DFT results

[BEEF-vdW] (100) tetragonal KMnCl3 surface in P4/mbm, thickness t = 10.3 Å (remark: not the ground state; doubtful: it includes the strain energy of another functional's geometry): specific surface energy = 0.22 J/m²
[hybrid DFT (HSE06)] trigonal Sn2TiTe6 in P-31m: N(E) within ~0.4 eV of EF = 0.613 states/eV per atom
[r²SCAN+SOC] SrIrIn6 in Pmma, neutral Ir vacancy, 32-atom cell: N(E) within ~0.4 eV of EF = 0.352 states/eV per atom
[HSE12] (101) tetragonal BaIn2Te4 surface in P4/nbm, thickness t = 13.6 Å: calculated Eg^dir = 2.085 eV
[PET-MAD-S 1.6 (machine-learned potential)] (10-10) hexagonal Sc3Pd2In3 surface in P-62m, thickness t = 6.4 Å: specific surface energy = 1.57 J/m²
[DFT (PBEsol)] rhombohedral Sc4HfAl2 in R-3m: B0 = 72 GPa
[DFT (PBEsol)] orthorhombic In2Te in Cmcm: V/N = 29.4 Å³ per atom
[DFT (r2SCAN)] orthorhombic FeB4, P substituting for B (P(B)) (6-fold site), 12.5% P-doped: N(E) within ~0.4 eV of EF = 0.264 states/eV per atom, spin polarization ratio near the Fermi energy = -8.98 %, net magnetic moment of the simulation cell (spin only) = 1.909 μ_B, largest local spin magnetic moment μ_spin = 1.133 μ_B